Computed values

InZrSc (space group #107) by AM05 => E_form -0.31 eV per atom